Calculated properties

| compound | space group | system | theory | remark | result |
|---|---|---|---|---|---|
| AlTaK<sub>2</sub>O<sub>6</sub> | Fm-3m, #225 | uniaxial strain ∥ [001]: -1.5% | HISS | - | average volume per atom 11.6 Å^3/atom |
| TiMn<sub>2</sub>ZnO<sub>6</sub> | R3, #146 | (0001) plane strained biaxially by -1.5% | PBEsol | - | magnetic moment per atom 0.20 μB per atom |
| LaRbSe<sub>2</sub> | R-3m, #166 | - | PBEsol+D3 | - | B<sub>0</sub> 37 GPa |
| CaVAsO6 | P312 | - | HSE06 | - | computed electronic band gap 3.09 eV |
| C32H30O8S2 | P-1 | at 1.5 GPa | rev-vdW-DF2 | - | hole effective mass m<sub>h</sub>* harmonically averaged over directions 5.660 mₑ |
| PtSSe | P3m1 | -1.5% biaxial strain in the (0001) plane | r2SCAN+rVV10 | - | strain along the (0001) plane normal 3.411 % |
| C<sub>18</sub>H<sub>16</sub>Cl<sub>2</sub>N<sub>4</sub>O<sub>2</sub>Se<sub>2</sub> | P-1, #2 | - | rVV10 | - | B<sub>0</sub> 14 GPa |
| AlY<sub>3</sub>Te<sub>6</sub> | R-3, #148 | pressurized to 1 GPa | HSE06 | - | unit-cell parameter a 7.388 Å; lattice constant c 20.02 Å; mass density 5.576 g/cm3; mean nearest-neighbour distance 2.876 Å; minimum first-shell coordination distance d<sub>min</sub> of Te 2.803 Å; maximum distance from Te to its first-shell neighbors 3.072 Å |
| Sc<sub>2</sub>Si<sub>4</sub>O<sub>11</sub> | P-1, #2 | uniaxial [100] strain of +1.6%, laterally clamped | GW (G0W0 from HSE06) | - | computed electronic band gap 7.70 eV |
| C<sub>2</sub>N<sub>2</sub>Se | Cmce, #64 | pressurized to 6 GPa | r2SCAN+D3(BJ) | - | lowest ω<sub>opt</sub>(Γ) (< 0 if imaginary) -25.43 cm⁻¹ |
| ordered HfS<sub>0.8</sub>Se<sub>1.2</sub> | C2/m, #12 | - | LDA | doubtful: it includes the strain energy of another functional's geometry | formation energy from the elements -1.56 eV atom⁻¹ |
| PdPt4Ni3 | I4/mmm | +1% biaxial strain in the (110) plane | PBEsol+DMFT | - | largest persistent d-electron local moment in the paramagnet 0.422 Bohr magnetons; maximum short-time (τ = 0) d-shell moment 1.074 Bohr magnetons; quasi-particle mass in units of the bare band mass 1.592 |
| CoFeMn<sub>2</sub> | Amm2, #38 | - | PBEsol | - | average volume per atom 10.1 Å^3/atom |
| Tl<sub>2</sub>S | P-3m1, #164 | - | PBEsol | doubtful: it relaxed to a cell whose proportions differ from the given one's by over 8% | B<sub>0</sub> 20 GPa |
| PtMnO2 | R-3m | - | PBEsol | doubtful | average volume per atom 10.3 Å^3/atom |
| Au<sub>6</sub>TiY | P1, #1 | - | HSE06 | - | computed electronic band gap 0.00 eV |